Compound; Symmetry; Method; Volume [Å³ per atom]
tetragonal Pb₂ZrSnO₆; P4mm, no. 99; DFT-PBEsol; 14.1